First-principles data

[HSE06] ordered In0.5Al0.5P (P-4m2, #115), Cr_{In} center: nearest-neighbour Cr–P distance, charge state -2 = 2.46 Å, Cr dopant offset from the lattice site at q = -2 = 0.02 Å